Computed values

With PBE, we obtain for CGeSiSn(11-20) surface [R3m] (5.6 Å thick film) (remark: doubtful: it includes the strain energy of another functional's geometry) a specific surface energy of 1.11 J m⁻².